{"compound": "C16H12Br2N4O", "space_group": "Fdd2, No. 43", "method": "r²SCAN+SOC", "valence-band spin splitting Δ_v [meV]": 3, "CB spin splitting [meV]": 0.00}
{"compound": "GaPtCoMn", "space_group": "F-43m, No. 216", "method": "r2SCAN", "CIELAB lightness": 74, "CIE a*": -10, "yellowness (b*)": 2, "chroma C*": 11}
{"compound": "PtSr3Ge3", "space_group": "C2/m, No. 12", "method": "r2SCAN", "Sr-4d N(E_F) per eV per Sr atom": 0.28, "Pt-5d N(E_F) per eV per Pt atom": 0.30, "Ge-4s N(E_F) per eV per Ge atom": 0.024, "Ge-4p N(E_F) per eV per Ge atom": 0.35}
{"compound": "Zn4AuPtLa2", "space_group": "Amm2, No. 38", "method": "r2SCAN", "density of states at the Fermi level with spin-orbit coupling [per eV per atom]": 0.50}